Rh(Me-amd)(CO) adsorbed on Si-terminated MnP-type RhSi(011) (axes b < a < c), Me-amd: N,N'-dimethylacetamidinate by rev-vdW-DF2 => shortest bond from adsorbate Rh to surface Si 2.32 Å, shortest bond from adsorbate Rh to surface Rh 2.72 Å, shortest bond from adsorbate N to surface Rh 2.44 Å, shortest bond from adsorbate N to surface Si 1.83 Å, Rh-N bond length within the adsorbate 2.21 Å, longest C-N bond length within the adsorbate 1.47 Å